First-principles data

Compound  Space group  Case  Theory  Remark  Result
amorphous In-Zn oxide (In:Zn = 1:3)  -  O atom (neighbours Zn at 1.91 Å (which has 3 O), Zn at 1.98 Å (4 O), Zn at 2.10 Å (4 O), In at 2.36 Å (5 O); 2.61 Å from the defect) at an O vacancy (charge 0; the missing O was bonded to 2 In and 2 Zn; nearest metals Zn at 1.8 Å, In at 2.2 Å, In at 2.2 Å, Zn at 2.4 Å and Zn at 3.1 Å)  HSE06 on r2SCAN geometries  such values missed their lab check; a learned potential made the glass; it may ionize in a larger cell  ¹⁷O C_Q -2.17 MHz; asymmetry parameter η of the electric field gradient tensor 0.56
Pd in hcp Ru at the symmetric tilt grain boundary with boundary plane (11-22) and rotation axis [1-100]  -  solute swapped for a Ru atom 2.3 Å from the plane of the boundary, one per 0.95 nm² of boundary area  DFT (r2SCAN)  this method missed its lab check  segregation energy relative to a substitutional site in bulk Ru (negative = favorable segregation) -0.05 eV
β-Ga2O3  C2/m  Li–H complex (Li_Ga–H_i), Ga site in a shell of 4 O, mean radius 1.84 Å, charge states +2 and +1 with net moments of 1 μB and 2 μB respectively  hybrid DFT (HSE06)  the same atoms are lower as another defect; from an extrapolated curve; such values missed their lab check  ΔE_rel at q = +1, initial geometry q = +2 4.17 eV; Huang-Rhys parameter for charge state +1, from the relaxed geometry of charge state +2 130
F-43m ZnSe host with iodine incorporated at 3.12% of the selenium lattice positions (6.9×10²⁰ cm⁻³)  -  periodic charge-neutral doping, pristine r2SCAN lattice constants, SOC not included  DFT (r2SCAN)  not checked against measurements; the sampled k-points may miss some valleys  Fermi level position above the CBM (pristine host, same electron density, compensating jellium) 1.167 eV
wurtzite AlN  P6_3mc  Sc–vacancy complex (Sc_Al–V_Al), charge 0, spin 3/2, about Cs symmetry, nucleus: Al with 4 N at 1.87 to 1.89 Å, 1.87 Å from the atom with the most spin, mean of 2 alike, the lower in isotropic coupling's size of 2 such  r2SCAN on HSE06 geometries  -  ²⁷Al CQ -2.56 MHz; spin density integrated over the atom's Voronoi cell -0.002 electrons
amorphous-phase Ta2O5  -  reaction Ta-O + H2S → Ta-SH + H-O of one molecule with one Ta-O bond, one typical bond, r = 1.87 Å, θ(Ta–O–Ta) = 135°, nearest neighbors of attacked Ta: 6 O, of leaving O: 2 Ta  PBE0-D3(BJ) on r2SCAN+rVV10 geometries  a learned potential made the glass  computed gamma-point energy gap of the simulation cell before exposure to the molecule 5.48 eV
an intermediate of the gas-phase ligand exchange WH2(O)Cl2 + BH3 → WH3(O)Cl + BH2Cl  -  singlet, with both the old and the new bonds  r2SCAN-D4//ωB97X-D3(BJ)  not checked against measurements  enthalpy change from the free reactants at 298 K -94.2 kJ mol⁻¹
acid hydrolysis of the Ga–O bond in the Ga2O3 cluster model Ga(OH)F(H2O)-OGa(OH)2(H2O) by aqueous H3O⁺  -  microsolvated by 3 additional H2O, c(etchant) = 1 mol/L, bond hydrolysis  ωB97M-V/SMD//B3LYP-D4  this method missed its lab check; includes the metal's uptake of water; the metal may hold too few waters; forms with a further bridge, which can be much lower, were left out  complexation free energy at 25 °C (reactant complex minus separated reactants) -38.5 kJ mol⁻¹; relative Gibbs free energy of the Ga–O cleavage TS at 25 °C (separated reactants = 0) 16.1 kJ mol⁻¹; ΔG of the product complex vs. separated reactants (25 °C) -25.7 kJ mol⁻¹
RuAl(110) with 1.0 F per nm² on its terrace  -  etch step *RuF2 + *F → RuF3(g) (the Ru is an adatom, and takes F from the terrace), 1.00 nm² cell  rev-vdW-DF2//r2SCAN+rVV10  not checked against measurements; a higher saddle may lie on the way; its electronic state is in doubt; r2SCAN+rVV10's magnetism here may be an artefact  barrier height 0.90 eV; reverse barrier from the adsorbed products 0.09 eV
CH3CH2I* → C2H5* + I* step on rhodium(111) carrying 2.5 preadsorbed N,N'-dimethylacetamidinate (Me-amd) ligands per nm²  -  1.57 nm² cell, Me-amd: N,N'-dimethylacetamidinate  r2SCAN+rVV10//rev-vdW-DF2  the same calculation in rev-vdW-DF2 missed its lab check on clean surfaces' barriers; the slab's lower magnetic state isn't used; the clean surface's cell may differ in width  TS energy shift, covered minus clean surface, gas-referenced 0.24 eV
dissociation of adsorbed Ir(CH2CHCH2)3 into adsorbed Ir(CH2CHCH2)2(CH2CHCH) and H on CH2CHCH2-precovered Ir(111) (3.1 CH2CHCH2 per nm²)  -  A = 1.61 nm²  optB88-vdW//rev-vdW-DF2  the same calculation in rev-vdW-DF2 missed its lab check on clean surfaces' barriers; the barrier may be far too high, as the path may not begin at the reactant's lowest pose; the clean surface was searched harder than the layer; it binds differently on the clean surface  TS energy shift, covered minus clean surface, gas-referenced 0.86 eV
clean Ge(111)-2x2, adatom model  -  reaction Ga(C2H5)3(g) → Ga(C2H5)2* + C2H5* (dissociative adsorption; Ga(C2H5)2 goes to the Ge rest atom and C2H5 to the Ge adatom) at an adatom and the nearest rest atom (bare Ge and bare Ge), surface supercell of 1.66 nm²  RPBE//r2SCAN+rVV10  not checked against measurements  energy of adsorption before reaction, with negative values for bound states 0.21 eV; E(product) − E(separated reactants) -0.50 eV
amorphous In-Ga-Zn oxide (In:Ga:Zn = 3:1:2)  -  O atom (bonded to 2 In and 1 Zn; 3.20 Å from the defect) at an O vacancy with one H 2.0 Å away (charge -1; as H on metal; the missing O was bonded to 3 In; the metals nearest to the vacant site are In at 1.7 Å, In at 1.7 Å, In at 2.2 Å, Ga at 3.6 Å and Ga at 3.6 Å)  LAK on r2SCAN geometries  such values missed their lab check; a learned potential made the glass; metals trap two of the electrons, and in HSE06 such forms are almost never as stable as charge +1  ¹⁷O C_Q 3.04 MHz
amorphous HfO2 with 6.7 F atoms/nm²  -  F atom (bonded to Xe, and to Hf of the surface) of intact adsorbed XeF2, adsorbed at a surface density of 0.84 × 10¹⁴ per cm²  HSE06 ΔSCF on r2SCAN+rVV10 geometries  its lab check passed, but had no case like this; one small patch, and a learned potential made the glass; the surface is metastable, as it has a lower form; at best metastable, as a reacted form is lower; less sure, as electrons probably drifted into a level that the hole pulls down  F 1s core ionization energy (relative to the vacuum level of the surface with no adsorbate, calibrated using one experimental peak) 691.65 eV
amorphous In-Ga-Zn oxide (In:Ga:Zn = 2:3:1)  -  Ga atom (bonded to 5 O; 3.88 Å from the defect) at an O vacancy holding one H (charge +1; as H on metal; the missing O was bonded to 1 In, 1 Ga and 2 Zn; nearest metals Zn at 1.9 Å, Zn at 2.0 Å, Ga at 2.1 Å, In at 2.4 Å and In at 3.3 Å)  DFT (r2SCAN)  not checked against measurements; a learned potential made the glass; without the cell's charged background, about 0.2 eV higher per unit of positive charge; with the core hole its sign may differ  initial-state gallium 1s core-electron binding energy minus its mean value in the film without defects 0.26 eV; initial-state Ga 1s core-level shift (CLS) from the same atom's binding energy in the pristine structure 0.06 eV
Si0.75Ge0.25(110)/SiO2 heterostructure with the Si0.75Ge0.25 epitaxially strained to Si  -  Si atom (bonded to 1 B at 2.07 Å, 2 Si at 2.35 to 2.36 Å and 1 Ge at 2.45 Å; bonded to the added B; 0.8 Å into the Si0.75Ge0.25 from the interface) at a Si dangling bond (backed by two O and one Si) with B in place of the Si (charge 0; 1.1 Å into the amorphous SiO2 from the interface) in a stack  HSE06 ΔSCF  atoms' shifts narrowly missed their lab check; one small model of the interface; the frozen core made Si's shifts 12% too large in test molecules  ΔBE(Si 2p) vs. the interior average of defect-free Si0.75Ge0.25 -0.12 eV